First-principles data

A defect pair of substitutional N on the O site and substitutional S on the O site (N(O)–S(O)) in β-gallium(III) oxide (defect charge +3, O site with CN = 3, C1 point symmetry) was studied in HSE06 at r2SCAN's lattice, where its d(N–S) at the defect (80-atom host supercell, 1 k-point) equals 1.621 angstrom.